{"formula": "CaCrO(AsO4)", "sg": "No. 15", "case": "at 600 K", "xc": "r2SCAN+U", "κL ∥ a (within one 100 nm grain) [W/m·K]": 2.3, "κL along b in a single 100 nm grain [W/m·K]": 2.1, "intragranular κ_lat along the c axis (grain size 100 nm) [W/m·K]": 2.4}
{"formula": "CaLa2B10O19", "sg": "No. 5", "xc": "r²SCAN", "rms atomic displacement of calcium per Cartesian direction at 298 K [angstrom]": 0.081, "rms atomic displacement of lanthanum per Cartesian direction at 298 K [angstrom]": 0.068, "rms atomic displacement of boron per Cartesian direction at 298 K [angstrom]": 0.071, "rms atomic displacement of oxygen per Cartesian direction at 298 K [angstrom]": 0.082}
{"formula": "BaSrAg2Se2F2", "sg": "P4mm", "case": "holes", "xc": "HSE06+SOC", "Seebeck coefficient at 900 K and a carrier concentration of 1e+18 cm⁻³ [μV K⁻¹]": 684, "Seebeck coefficient at 900 K and a carrier concentration of 1e+19 cm⁻³ [μV K⁻¹]": 486, "Seebeck coefficient at 900 K and a carrier concentration of 1e+20 cm⁻³ [μV K⁻¹]": 293, "Seebeck coefficient at 900 K and a carrier concentration of 1e+21 cm⁻³ [μV K⁻¹]": 127}
{"formula": "Ge(TeO3)2", "sg": "No. 14", "case": "hole carriers", "xc": "r2SCAN+SOC", "Seebeck coefficient at 300 K and a carrier concentration of 1e+18 cm⁻³ [μV K⁻¹]": 661, "Seebeck coefficient at 300 K and a carrier concentration of 1e+19 cm⁻³ [μV K⁻¹]": 463, "Seebeck coefficient at 300 K and a carrier concentration of 1e+20 cm⁻³ [μV K⁻¹]": 268, "Seebeck coefficient at 300 K and a carrier concentration of 1e+21 cm⁻³ [μV K⁻¹]": 104}
{"formula": "delafossite AgRhO2", "case": "at 300 K", "xc": "r²SCAN", "κL ∥ a (within one 100 nm grain) [W/m·K]": 37, "κL along b in a single 100 nm grain [W/m·K]": 37, "intragranular κ_lat along the c axis (grain size 100 nm) [W/m·K]": 20}
{"formula": "BaCuP", "sg": "No. 187", "case": "at 300 K", "xc": "r²SCAN", "cubic anharmonic force as a percentage of the harmonic force at classical thermal displacements": 20, "four-phonon scattering as a percentage of all scattering of heat-carrying phonons": 6, "percentage contribution of tunneling to thermal conductivity": 1}
{"formula": "CuCoCrO4", "sg": "No. 91", "case": "at 600 K", "xc": "r2SCAN+U", "κL ∥ a (within one 100 nm grain) [W/m·K]": 2.8, "κL along b in a single 100 nm grain [W/m·K]": 2.8, "intragranular κ_lat along the c axis (grain size 100 nm) [W/m·K]": 2.5}
{"formula": "Sr2SnS4", "sg": "No. 40", "xc": "r2SCAN+rVV10", "formation enthalpy [eV atom⁻¹]": -1.65}